Simulation summary

Task: estimate the ωB97M-V/C-PCM//B3LYP-D4 result for the aqueous cleavage of the Ge-O bond of Ge(OH)3-OGe(OH)3 (a cluster model of GeO2) by HF (3 further explicit waters, etchant at 1 mol/L, associative path) (remark: this method missed its lab check; in ωB97M-V/SMD it lies below a neighboring minimum, so is no barrier from that side).
Answer: Gibbs energy of the second transition state relative to the separated reactants (H transfer, 25 °C) 9.3 kJ/mol

Task: estimate the LC-ωPBE-D3(BJ)/SMD//B3LYP-D4 result for the Si–H cleavage reaction of SiHF2-H with HF2⁻ in water (associative attack at 1 molar etchant, with 3 more water molecules included explicitly) (remark: this method missed its lab check; in ωB97M-V/SMD it lies below a neighboring minimum, so is no barrier from that side).
Answer: Gibbs energy of the second transition state relative to the separated reactants (Si-F forms and H transfer, 25 °C) 22.5 kJ/mol

Q: What does ωB97M-V/C-PCM//B3LYP-D4 give for the aqueous cleavage of the Hf-O bond of Hf(OH)2F-OHf(OH)3 (a cluster model of HfO2) by H3PO4 (3 further explicit waters, etchant at 1 mol/L, a path on which the metal first binds the new group) (remark: this method missed its lab check; in ωB97M-V/SMD it lies below a neighboring minimum, so is no barrier from that side; includes the metal's uptake of water; the metal may hold too few waters; forms with a further bridge, which can be much lower, were left out)?
A: The Gibbs energy of the second transition state relative to the separated reactants (H transfer, 25 °C) is -112.0 kJ/mol.

Q: What does DLPNO-CCSD(T)/CBS//B3LYP-D4 plus ωB97M-V/SMD solvation give for Ga(OH)2(H2O)–PH2 + H3O⁺(aq) (Ga–P acid hydrolysis, GaP cluster model) (1 further explicit water, etchant at 1 mol/L, hydrolysis) (remark: this method missed its lab check; in ωB97M-V/SMD it lies below a neighboring minimum, so is no barrier from that side; includes the metal's uptake of water; the metal may hold too few waters; with so few waters the separated reactants lie too high, so the etchant seems too reactive)?
A: The Gibbs energy of the second transition state relative to the separated reactants (Ga-P breaks, 25 °C) is -10.1 kJ/mol.

Task: estimate the r2SCAN-D4/SMD//B3LYP-D4 result for In–P bond oxidation in InCl2(H2O)-PH2 (InP cluster model) by aqueous Br2 (3 additional explicit water molecules, 1 M etchant, stepwise oxidation) (remark: this method missed its lab check; the vibrations don't confirm a saddle; includes the metal's uptake of water; the metal may hold too few waters).
Answer: Gibbs energy of the second transition state relative to the separated reactants (In-P breaks, 25 °C) -143.9 kJ/mol

Task: estimate the ωB97M-V/SMD//B3LYP-D4 result for OH⁻ attack on a SiH2(GeH3)-GeH3 cluster representing SiGe with Si–Ge bond rupture in aqueous medium (associative attack at 1 molar etchant, with 3 more water molecules included explicitly) (remark: this method missed its lab check; no saddle was found, so a constrained structure stands in for it; in ωB97M-V/SMD it lies below a neighboring minimum, so is no barrier from that side).
Answer: Gibbs energy of the second transition state relative to the separated reactants (Si-Ge breaks, 25 °C) 23.4 kJ/mol

Q: What does PBE0-D3(BJ)/SMD//B3LYP-D4 give for the aqueous cleavage of the Si-O bond of Si(OH)2-O in the ring Si(OH)2O(SiH2O) (a cluster model of strained SiO2) by water (helped by H3PO4) (associative attack at 1 molar etchant, with 3 more water molecules included explicitly) (remark: this method missed its lab check; in ωB97M-V/SMD it lies below a neighboring minimum, so is no barrier from that side)?
A: The Gibbs energy of the second transition state relative to the separated reactants (Si-O breaks and 3 H transfers, 25 °C) is 11.5 kJ/mol.

Q: What does ωB97M-V/SMD//B3LYP-D4 give for the aqueous cleavage of the B-O bond of B(OH)2-OB(OH)2 (a cluster model of B2O3) by water (3 further explicit waters, in pure water, associative path) (remark: this method missed its lab check; in ωB97M-V/SMD it lies below a neighboring minimum, so is no barrier from that side)?
A: The Gibbs energy of the second transition state relative to the separated reactants (H transfer, 25 °C) is 39.3 kJ/mol and the Gibbs energy of the third transition state relative to the separated reactants (H transfer, 25 °C) is 47.2 kJ/mol.

Task: estimate the r2SCAN-D4/SMD//B3LYP-D4 result for Si–O bond cleavage in Si(OH)3-OGe(OH)3 (a cluster model of SiGe oxide) by HF and H3O⁺ in aqueous solution (associative route in 1 M pre-associated etchant with 3 extra explicit solvent waters) (remark: this method missed its lab check; in ωB97M-V/SMD it lies below a neighboring minimum, so is no barrier from that side).
Answer: Gibbs energy of the second transition state relative to the separated reactants (H transfer, 25 °C) 19.1 kJ/mol

Q: What does DLPNO-CCSD(T)/CBS//B3LYP-D4 plus ωB97M-V/SMD solvation give for the wet-etch reaction in which aqueous HF2⁻ breaks the Si-Si bond of silicon modeled as a SiH2(SiH3)-SiH3 cluster (associative attack at 1 molar etchant, with 3 more water molecules included explicitly) (remark: this method missed its lab check; no saddle was found, so a constrained structure stands in for it)?
A: The Gibbs energy of the second transition state relative to the separated reactants (Si-Si breaks, 25 °C) is 116.0 kJ/mol.

Q: What does r2SCAN-D4/SMD//B3LYP-D4 give for the aqueous cleavage of the Si-O bond of Si(OSiH3)2(CH3)-OSiH3 (a cluster model of a low-k organosilicate) by water (helped by H2PO4⁻) (associative attack at 1 molar etchant, with 3 more water molecules included explicitly) (remark: this method missed its lab check; in ωB97M-V/SMD it lies below a neighboring minimum, so is no barrier from that side)?
A: The Gibbs energy of the second transition state relative to the separated reactants (H transfer, 25 °C) is 65.8 kJ/mol.

Task: estimate the LC-ωPBE-D3(BJ)/SMD//B3LYP-D4 result for AlCl2(H2O)–AsH2 + H3O⁺(aq) (Al–As acid hydrolysis, AlAs cluster model) (3 additional explicit water molecules, 1 M etchant, hydrolysis) (remark: this method missed its lab check; in ωB97M-V/SMD it lies below a neighboring minimum, so is no barrier from that side; includes the metal's uptake of water; the metal may hold too few waters).
Answer: Gibbs energy of the second transition state relative to the separated reactants (Al-As breaks, 25 °C) -60.4 kJ/mol

Task: estimate the r2SCAN-D4/SMD//B3LYP-D4 result for Si-Si bond oxidation by H2O2 in water (silicon cluster model SiF3-SiH3) (3 additional explicit water molecules, 1 M etchant, stepwise oxidation) (remark: this method missed its lab check; in ωB97M-V/SMD it lies below a neighboring minimum, so is no barrier from that side).
Answer: Gibbs energy of the second transition state relative to the separated reactants (H transfer, 25 °C) 17.3 kJ/mol

Task: estimate the ωB97M-V/SMD//B3LYP-D4 result for the aqueous cleavage of the Si-O bond of Si(OH)2F-OSiH3 (a cluster model of SiO2) by acid hydrolysis with H3O⁺ (6 further explicit waters, etchant at 1 mol/L, associative path) (remark: this method missed its lab check; in ωB97M-V/SMD it lies below a neighboring minimum, so is no barrier from that side; probably too high, as the hydronium must stay beside the bond).
Answer: Gibbs energy of the second transition state relative to the separated reactants (H transfer, 25 °C) 60.9 kJ/mol and Gibbs energy of the third transition state relative to the separated reactants (2 H transfers, 25 °C) 63.9 kJ/mol

Task: estimate the LC-ωPBE-D3(BJ)/SMD//B3LYP-D4 result for the aqueous cleavage of the Si-O bond of Si(OH)2-O in the ring Si(OH)2O(SiH2O) (a cluster model of strained SiO2) by H3PO4 (3 further explicit waters, etchant at 1 mol/L, associative path) (remark: this method missed its lab check; in ωB97M-V/SMD it lies below a neighboring minimum, so is no barrier from that side; a structure keeps a stray imaginary mode).
Answer: Gibbs energy of the second transition state relative to the separated reactants (H transfer, 25 °C) 3.5 kJ/mol

Task: estimate the ωB97M-V/SMD//B3LYP-D4 result for Si(CH3)3–NHSiH3 + H3O⁺(aq) (Si–N acid hydrolysis, SiCN cluster model) (associative attack at 1 molar etchant, with 3 more water molecules included explicitly) (remark: this method missed its lab check; in ωB97M-V/SMD it lies below a neighboring minimum, so is no barrier from that side).
Answer: Gibbs energy of the second transition state relative to the separated reactants (Si-N breaks, 25 °C) 28.0 kJ/mol

Q: What does ωB97M-V/C-PCM//B3LYP-D4 give for Sn-O scission by H3PO4(aq) in Sn(OH)3-OSn(OH)2CH3 (Sn-oxo resist cluster model) (3 extra explicit H2O, [etchant] = 1 M, incoming ligand coordinates to the metal first) (remark: this method missed its lab check; no saddle was found, so a constrained structure stands in for it; in ωB97M-V/SMD it lies below a neighboring minimum, so is no barrier from that side; includes the metal's uptake of water; the metal may hold too few waters; forms with a further bridge, which can be much lower, were left out)?
A: The Gibbs energy of the second transition state relative to the separated reactants (Sn-O breaks, 25 °C) is -38.0 kJ/mol.

Q: What does ωB97M-V/C-PCM//B3LYP-D4 give for the aqueous oxidation of the Si-C bond of SiF3-CH3 (a cluster model of a low-k organosilicate) by HO2⁻ (3 further explicit waters, etchant at 1 mol/L, multistep oxidation) (remark: this method missed its lab check; probably too high, as this functional overestimates saddles with a long O-O bond)?
A: The Gibbs energy of the second transition state relative to the separated reactants (Si-O forms, C-O forms, Si-C breaks, O-O breaks and H transfer, 25 °C) is 89.1 kJ/mol.

Task: estimate the PBE0-D3(BJ)/SMD//B3LYP-D4 result for the aqueous cleavage of the Si-H bond of Si(GeH3)(SiH3)(OH)-H (a cluster model of SiGe) by F⁻ (3 further explicit waters, etchant at 1 mol/L, associative path) (remark: this method missed its lab check; no saddle was found, so a constrained structure stands in for it).
Answer: Gibbs energy of the second transition state relative to the separated reactants (Si-H breaks, 25 °C) 82.6 kJ/mol

Task: estimate the LC-ωPBE-D3(BJ)/SMD//B3LYP-D4 result for the aqueous cleavage of the Si-Ge bond of Si(OSiH3)2(GeH3)-GeH3 (a cluster model of SiGe under its native oxide) by water (extra explicit H2O: 3, medium: pure water, mechanism: direct with no adduct) (remark: this method missed its lab check; in ωB97M-V/SMD it lies below a neighboring minimum, so is no barrier from that side).
Answer: Gibbs energy of the second transition state relative to the separated reactants (H transfer, 25 °C) 57.0 kJ/mol

Q: What does PBE0-D3(BJ)/SMD//B3LYP-D4 give for the aqueous cleavage of the Si-N bond of Si(NH2)3-NHSi(NH2)3 (a cluster model of silicon nitride) by water (helped by H3PO4) (3 further explicit waters, etchant at 1 mol/L, associative path) (remark: this method missed its lab check; in ωB97M-V/SMD it lies below a neighboring minimum, so is no barrier from that side)?
A: The Gibbs energy of the second transition state relative to the separated reactants (H transfer, 25 °C) is -42.6 kJ/mol.

Q: What does LC-ωPBE-D3(BJ)/SMD//B3LYP-D4 give for the aqueous cleavage of the As-O bond of As(OH)2-OAs(OH)2 (a cluster model of the native oxide of a III-V compound of As) by water (3 additional explicit water molecules, pure water, associative mechanism) (remark: this method missed its lab check; no saddle was found, so a constrained structure stands in for it; in ωB97M-V/SMD it lies below a neighboring minimum, so is no barrier from that side)?
A: The Gibbs energy of the second transition state relative to the separated reactants (As-O breaks, 25 °C) is 85.6 kJ/mol.

Task: estimate the PBE0-D3(BJ)/SMD//B3LYP-D4 result for neutral Ge–Si bond hydrolysis in GeH3–SiH3 (SiGe cluster model) in water (extra explicit H2O: 3, medium: pure water, mechanism: direct with no adduct) (remark: this method missed its lab check; in ωB97M-V/SMD it lies below a neighboring minimum, so is no barrier from that side).
Answer: Gibbs energy of the second transition state relative to the separated reactants (2 H transfers, 25 °C) 169.1 kJ/mol

Q: What does PBE0-D3(BJ)/SMD//B3LYP-D4 give for acid hydrolysis of the Si–N bond in the silicon nitride cluster model Si(NH2)F2-N(SiH3)2 by H3O⁺ in aqueous solution (associative attack at 1 molar etchant, with 3 more water molecules included explicitly) (remark: this method missed its lab check; in ωB97M-V/SMD it lies below a neighboring minimum, so is no barrier from that side)?
A: The Gibbs energy of the second transition state relative to the separated reactants (H transfer, 25 °C) is -5.2 kJ/mol.